Simulation summary

| Formula | Symmetry | Method | Remark | E_f [eV/atom] | observed |
|---|---|---|---|---|---|
| Cd4S2SeTe | R3m | PET-OMAD-S (machine-learned potential) | - | -0.52 | - |
| Mn2SbCl | No. 99 | rev-vdW-DF2 | - | -0.04 | - |
| Mn2Fe2PtNi5 | P4mm | RPBE | doubtful: it includes the strain energy of another functional's geometry | -0.06 | - |
| Zr2CO | R-3m | MACE-MPA-0 (machine-learned potential) | - | -1.84 | - |
| InMgGe | No. 216 | PBE | - | 0.01 | - |
| MoTi2S2Se4 | No. 156 | PBE | doubtful: it includes the strain energy of another functional's geometry | -0.95 | - |
| ZrTiO4 | I-4m2 | r2SCAN | - | -3.52 | ZrTiO4 (Pbcn): formation enthalpy = -2024.1 kJ/mol (298 K) |
| In2GaSb3 | No. 156 | PBE | - | -0.13 | - |
| GeTi2SnO6 | P4/mmm | MACE-MPA-0 (machine-learned potential) | - | -2.21 | - |
| ReSnSSe3 | No. 156 | PBE+D3(BJ) | - | -0.09 | - |
| InGaNAs | R3m | PBEsol | - | -0.10 | - |
| VTaO5 | No. 6 | r2SCAN | doubtful: it includes the strain energy of another functional's geometry | -2.69 | - |